Simulation summary

r²SCAN+rVV10 gives gamma-GeSe (space group P63mc) (at 600 K) a κ<sub>L</sub> along a in a single 100 nm grain of 3.0 W/m·K, a κ<sub>L</sub> ∥ b (within one 100 nm grain) of 3.0 W/m·K and a c-axis κ<sub>ph</sub> within one 100 nm crystallite of 0.27 W/m·K.
HSE06+SOC gives holes in ruthenium tetracarbonyl (space group Ibam, No. 72) a Seebeck coefficient α for a doping density of 1e+18/cm³ at 600 K of 729 μV/K, a Seebeck coefficient α for a doping density of 1e+19/cm³ at 600 K of 531 μV/K, a Seebeck coefficient α for a doping density of 1e+20/cm³ at 600 K of 332 μV/K and a Seebeck coefficient α for a doping density of 1e+21/cm³ at 600 K of 133 μV/K.
HSE06+SOC predicts that holes in Cs<sub>3</sub>H<sub>5</sub>Pd (space group P4/mbm, No. 127) has a Seebeck coefficient α for a doping density of 1e+18/cm³ at 300 K of 455 μV/K, a Seebeck coefficient α for a doping density of 1e+19/cm³ at 300 K of 261 μV/K, a Seebeck coefficient α for a doping density of 1e+20/cm³ at 300 K of 98 μV/K and a Seebeck coefficient α for a doping density of 1e+21/cm³ at 300 K of 34 μV/K.
r2SCAN gives CrMg<sub>3</sub>N<sub>4</sub> (space group Pmn2<sub>1</sub>, No. 31) a calculated direct band gap of 2.17 eV.